crystal; space group; case; functional; result
Cd₂Zn₄Se₄STe; P1, No. 1; -; PBEsol; "aggregate shear-wave velocity VS 2.033 km/s; Debye temperature ΘD from the average sound velocity 233.8 K"
Li₂InAlSeS₃; P1, No. 1; +1.6% biaxial strain in the (001) plane, other dimensions held; PET-MAD-S 1.6 (machine-learned potential); wavenumber of the lowest-lying optical phonon at the Brillouin zone centre (negative if imaginary) 92.38 cm-1
Pt2PdGa; P4/mmm; -; HSE06; "elastic constant C13 183.2 GPa; elastic constant C33 253.4 GPa; elastic constant C44 71.86 GPa; Poisson's ratio νH in the Hill approximation 0.371; isotropic aggregate VP 4.220 km/s; aggregate shear-wave velocity VS 1.913 km/s"
HfPtSe₂Te₂; Pm, No. 6; -; rVV10; formation energy -0.6 eV/atom